Computed values

one hafnium atom on free-standing monolayer 1H-WS<sub>2</sub> with oxygen in place of one sulfur of the upper face by rev-vdW-DF2 on r2SCAN+rVV10 geometries (remark: the same calculation in r2SCAN+rVV10 missed its lab check) → transition-state energy relative to the isolated atom, for passage through the sheet 0.17 eV, energy of the penetration transition state referenced to the adatom on the pristine sheet 2.19 eV
InSe monolayer, free-standing, with one top-side Se point vacancy and one Bi atom by RPBE on r2SCAN+rVV10 geometries (remark: the same calculation in r2SCAN+rVV10 missed its lab check; the path crosses beside the opening; may not be converged) → transition-state energy relative to the isolated atom, for passage through the sheet 1.25 eV, energy of the penetration transition state referenced to the adatom on the pristine sheet 1.20 eV